DFT results

Within LAK on r2SCAN geometries, an O atom (bonded to 1 In, 1 Ga and 1 Zn; 3.20 Å from the defect) at an O vacancy holding one H (charge +1; as H on metal; the missing O was bonded to 1 In, 1 Ga and 1 Zn; nearest metals Zn at 1.9 Å, In at 2.1 Å, Ga at 2.7 Å, Zn at 3.4 Å and Zn at 3.4 Å) in amorphous InGaZnO4 with a low mass density of 5.53 g cm⁻³ (remark: such values missed their lab check; a learned potential made the glass; includes a lasting rearrangement of the glass) is found to have a C_Q(¹⁷O) of 5.16 MHz.